crystal, system, theory, volume per cation site (at the transition state) [Å³], calculated band gap (at the transition state) [eV]
polar orthorhombic (Pca21) Hf0.5Zr0.5O2 with Ti on 6.25% of the cation sites, "(001) film at -1% biaxial strain, one quasi-random Hf15Zr15Ti2O64 cell, uniform polarization reversal with oxygen crossing the cation planes, through Pbcm", r²SCAN+rVV10, 32.24, 3.53